crystal & symmetry & method & E_form [eV per atom] \\
\hline
InCu3O2 & Pmma & MACE-MPA-0 (machine-learned potential) & -0.49 \\